First-principles data

beta-gallium(III) oxide (C2/m, no. 12) (under biaxial strain of +3% in the (100) plane, other dimensions fixed) was studied in GFN1-xTB (tight binding), where its energy difference ΔE with respect to the unstrained lattice equals 14.16 meV/atom and its mean in-plane stress σ∥ (positive = tensile) equals 5.997 GPa.

Within PET-OMat-S (machine-learned potential), CaCN2 (calcium cyanamide) (R-3m, no. 166) (+1.2% uniaxial deformation along [11-20]) is found to have an energy difference ΔE with respect to the unstrained lattice of 0.505 meV/atom and an axial stress under uniaxial loading (tensile positive) of 0.906 GPa.

Al2 C3 Zr5 (R-3m, no. 166) (under uniaxial strain of +3% in the [11-20] direction, other dimensions fixed) was studied in PET-OMAD-S (machine-learned potential), where its energy difference ΔE with respect to the unstrained lattice equals 10.97 meV/atom and its axial stress under uniaxial loading (tensile positive) equals 7.289 GPa.

Mg1 O6 Zn5 (P31m, no. 157) ((10-10) biaxial strain, ε = +1%) was studied in rigid-ion Morse (force field), where its energy difference ΔE with respect to the unstrained lattice equals 1.140 meV/atom and its mean in-plane stress σ∥ (positive = tensile) equals 1.600 GPa.

Within GGA-PBEsol, Hg1 S2 Zn1 (P3m1, no. 156) (-3% uniaxial deformation along [11-20]) is found to have an energy difference ΔE with respect to the unstrained lattice of 3.985 meV/atom and an axial stress under uniaxial loading (tensile positive) of -1.829 GPa.

FeCd13 (C2/m) (+3% uniaxial strain along [010]) was studied in GGA-PBEsol (remark: doubtful), where its energy difference ΔE with respect to the unstrained lattice equals 0.954 meV/atom.

Within PBE+D3(BJ), Cu2InAlS4 (I-4) (-1% biaxial strain in the (001) plane) is found to have an energy difference ΔE with respect to the unstrained lattice of 0.944 meV/atom and a mean in-plane stress σ∥ (positive = tensile) of -0.776 GPa.

Hf1 O8 Ti3 (Immm, no. 71) ((001) biaxial strain, ε = +3.6%) was studied in r²SCAN (remark: doubtful), where its energy difference ΔE with respect to the unstrained lattice equals 50.09 meV/atom.

Within GGA-PBE, Br3 Cl3 Cs3 K1 Rb2 (Cmm2, no. 35) ((010) biaxial strain, ε = +1.2%) is found to have an energy difference ΔE with respect to the unstrained lattice of 0.662 meV/atom and a mean in-plane stress σ∥ (positive = tensile) of 0.278 GPa.

I3 P3 Sc8 (C2/m, no. 12) (-1.5% uniaxial deformation along [001]) was studied in SevenNet-0 (machine-learned potential), where its energy difference ΔE with respect to the unstrained lattice equals 0.968 meV/atom and its axial stress under uniaxial loading (tensile positive) equals -0.863 GPa.

Within GGA-PBE, LuBi2O4Cl (P4/mmm) (-1.5% biaxial strain in the (001) plane) is found to have an energy difference ΔE with respect to the unstrained lattice of 6.231 meV/atom and a mean in-plane stress σ∥ (positive = tensile) of -3.812 GPa.

Co4 Si4 Ti1 V3 (Pm, no. 6) (under uniaxial strain of +1.6% in the [100] direction, other dimensions fixed) was studied in PET-OMat-S (machine-learned potential), where its energy difference ΔE with respect to the unstrained lattice equals 2.960 meV/atom and its axial stress under uniaxial loading (tensile positive) equals 4.758 GPa.